Within DFT (r2SCAN), a Zn atom (bonded to 4 O; 3.40 Å from the defect) at an O vacancy holding one H (charge -1; as H on metal; the missing O was bonded to 3 In; nearest metals In at 2.1 Å, In at 2.6 Å, In at 2.6 Å, Ga at 2.6 Å and Ga at 3.1 Å) in amorphous 2:1:3 indium-gallium-zinc oxide (remark: not checked against measurements; a learned potential made the glass; the structure isn't a minimum in HSE06; it may ionize in a larger cell; metals trap two of the electrons, and in HSE06 such forms are almost never as stable as charge +1; without the cell's charged background, about 0.2 eV higher per unit of positive charge; with the core hole its sign may differ) is found to have an initial-state contribution to the Zn 1s binding energy shift from the average over Zn atoms in the defect-free film of 0.23 eV and an initial-state Zn 1s core-level binding energy shift relative to the same atom in the defect-free structure of 0.03 eV. Within HSE06 on r2SCAN geometries, an O atom (bonded to 2 In and 1 Ga; 3.52 Å from the defect) at interstitial H (charge -1; as a hydroxyl; nearest metals Ga at 2.6 Å, In at 2.7 Å, In at 2.9 Å, In at 2.9 Å and Ga at 2.9 Å) in amorphous InGaO_x (In/Ga = 1/1) (remark: such values missed their lab check; a learned potential made the glass; metals trap two of the electrons, and in HSE06 such forms are almost never as stable as charge +1) is found to have an oxygen-17 quadrupolar coupling C_Q of 5.44 MHz. K on Ga's site in wurtzite GaN (P63mc) (charge 0, spin 1, about Cs symmetry, nucleus: Ga with 4 N at 1.92 to 1.94 Å, 1.94 Å from the atom with the most spin, mean of 2 alike) was studied in hybrid DFT (HSE06), where its ⁶⁹Ga quadrupole coupling constant equals 16.0 MHz, its EFG asymmetry parameter η equals 0.75, its N↑ − N↓ in the atom's Voronoi cell equals -0.007 electrons, its s-orbital spin population in the atom's PAW sphere equals -0.005 electrons, its p-orbital spin population in the atom's PAW sphere equals -0.013 electrons and its Nd↑ − Nd↓ in the atom's PAW sphere equals 0.007 electrons. Within hybrid DFT (HSE06), near-interface O vacancy in Al₂O₃/Ge(001) (Ge(001)/a-Al₂O₃, lower interface (#2), 6.0 Å into the Al₂O₃, bonded to 3 Al) (remark: one site in one model; includes a wider rearrangement of the stack; not converged with the cell's size; a lower structure may be missing; this method missed its lab check) is found to have an effective correlation energy U_eff at charge state +1 of 0.52 eV. Within RPBE//r2SCAN+rVV10, the reaction O-AlH2(NEtMe2)* + H2O → O-AlH(OH)(NEtMe2)* + H2 (co-reactant's ligand exchange; following O-H* + AlH3(NEtMe2) → O-AlH2(NEtMe2)* + H2; the grafted Al is bonded to one O and one OH of the surface) on hydroxylated α-Al2O3(0001), with 15.3 bridging OH per nm² (1.37 nm² cell) (remark: not checked against measurements; other bonds change too) is found to have an energy change on going from the separated reactants to the separated products of -0.82 eV, a reaction energy to the adsorbed product state, referenced to the separated reactants, before desorption of -0.80 eV and a desorption energy of the gas-phase product of -0.02 eV. the reaction Mo5Si3(s) + MoCl4(g) → 2 Mo3Si(s) + SiCl4(g) was studied in RPBE//rev-vdW-DF2 (remark: this method missed its lab check, putting depositions too far uphill), where its E_elec(products) − E_elec(reactants) equals -1.47 eV, its free energy of reaction, ΔGr, at 200 °C and a partial pressure of 1 bar for each gas equals -1.22 eV, its free energy of reaction, ΔGr, at 300 °C and a partial pressure of 1 bar for each gas equals -1.18 eV and its free energy of reaction, ΔGr, at 400 °C and a partial pressure of 1 bar for each gas equals -1.13 eV. Within PBEsol ΔSCF on r2SCAN+rVV10 geometries, a Hf atom (in Cl3Hf; bonded to 3 Cl, and to 3 O of the surface) of reacted HfCl4 (split into Cl3Hf (on Ga and O) and Cl (on Ga)) on β-Ga₂O₃ (010) surface without adsorbates (coverage 0.73 × 10¹⁴ cm⁻²) (remark: not checked against measurements; the surface is metastable, as it has a lower form; other products may be lower; less sure for a transition metal in a compound) is found to have a ΔBE(Hf 4f7/2) vs. gas-phase HfCl₄ (reference Hf bonded to 4 Cl) of -2.01 eV. Within rev-vdW-DF2, the reaction Ru(hfac)2(CO)2* → Ru(CF3C(O)CC(CF3)O)(hfac)(CO)2* + H* on Ru(0001) precovered with 13.2 Al per nm² (1.59 nm² cell, hfac: hexafluoroacetylacetonate) (remark: this method missed its lab check on clean surfaces' barriers; the barrier may be too high, as the path starts above the reactants' lowest state; the surface itself rearranges; the layer rearranges into a higher form than its reference, and a lower one may exist; the search may have missed a lower arrangement of the layer) is found to have an Ea,app (from the gas-phase reactant) of -1.03 eV.